First-principles data

Crystal; Symmetry; Method; Elastic constant C44 [GPa]; Poisson's ratio (Hill average); Longitudinal speed of sound in a polycrystal [km/s]; Transverse speed of sound in a polycrystal [km/s]; Elastic Debye temperature [K]
O6Pb2TaZr; P4/mmm; MACE-MPA-0 (machine-learned potential); 46.42; 0.335; 5.011; 2.499; 343.9